an O vacancy with added N near the interface of amorphous HfO2 on monolayer MoS2 (1.1 Å into the amorphous HfO2 from interface 1) was studied in HSE06+D3(BJ) (remark: one site in one model; shallow levels aren't counted; the defect moves or rebonds away from this site; a stable charge may be missing; a more oxidized form may be more stable), where its stable charge with the Fermi level at the VBM of monolayer MoS2 equals 3 e and its stable charge with the Fermi level at the CBM of monolayer MoS2 equals -1 e.